DFT results

When Ti on the W site at the coincidence interface between tetragonal WSi2(110) and Ta-terminated TaN(0001) in the WC structure (0.71 nm² of interface per solute atom, surface cell ratio 4:9, relative rotation 0.2°, residual TaN strain 3.1% / 2.3%) is calculated with r²SCAN (remark: not checked against measurements; an idealized interface, with no sites tried inside the TaN; the host has moments that may be an artifact; the conductor would break within itself first), the free surface segregation energy, bulk WSi2 substitutional site → WSi2 fracture surface (negative when surface-bound) is -0.66 eV.